{"compound": "Ru₂AuAl₃", "space_group": "P4/mmm", "method": "r2SCAN", "rigidity modulus [GPa]": 102, "Young's modulus [GPa]": 259, "Poisson ratio": 0.27, "theoretical density [g cm⁻³]": 9.47, "B [GPa]": 192, "elastic anisotropy (universal index)": 0.07}
{"compound": "Y₃PdO₆", "space_group": "R3̄", "method": "r2SCAN", "rigidity modulus [GPa]": 53.2, "Young's modulus [GPa]": 142, "Poisson ratio": 0.34, "theoretical density [g cm⁻³]": 5.50, "B [GPa]": 148, "elastic anisotropy (universal index)": 0.17}
{"compound": "Cd₄SiS₆", "space_group": "Cc", "method": "r2SCAN", "rigidity modulus [GPa]": 19.2, "Young's modulus [GPa]": 50.0, "Poisson ratio": 0.30, "theoretical density [g cm⁻³]": 4.32, "B [GPa]": 41.9, "elastic anisotropy (universal index)": 0.05, "expt.": "density 4.446 g/cm³ (monoclinic, calculated from lattice parameters)"}
{"compound": "YGe", "space_group": "Pnma", "method": "r2SCAN", "rigidity modulus [GPa]": 62.1, "Young's modulus [GPa]": 150, "Poisson ratio": 0.21, "theoretical density [g cm⁻³]": 5.91, "B [GPa]": 85.5, "elastic anisotropy (universal index)": 0.27}
{"compound": "YbPdPb", "space_group": "P6̄2m", "method": "r2SCAN", "rigidity modulus [GPa]": 27.9, "Young's modulus [GPa]": 74.5, "Poisson ratio": 0.33, "theoretical density [g cm⁻³]": 11.9, "B [GPa]": 72.9, "elastic anisotropy (universal index)": 1.0}
{"compound": "Sr₂AgBiS₄", "space_group": "P2/m", "method": "r2SCAN+rVV10", "rigidity modulus [GPa]": 27.5, "Young's modulus [GPa]": 71.8, "Poisson ratio": 0.31, "theoretical density [g cm⁻³]": 5.23, "B [GPa]": 61.8, "elastic anisotropy (universal index)": 0.33}
{"compound": "Ba3LaInS6", "space_group": "R-3c", "method": "r2SCAN+rVV10", "rigidity modulus [GPa]": 30.0, "Young's modulus [GPa]": 75.8, "Poisson ratio": 0.26, "theoretical density [g cm⁻³]": 4.73, "B [GPa]": 52.7, "elastic anisotropy (universal index)": 0.16}
{"compound": "NaGaPH", "space_group": "P3m1", "method": "r2SCAN", "rigidity modulus [GPa]": 29.5, "Young's modulus [GPa]": 71.3, "Poisson ratio": 0.21, "theoretical density [g cm⁻³]": 3.00, "B [GPa]": 34.5, "elastic anisotropy (universal index)": 1.6}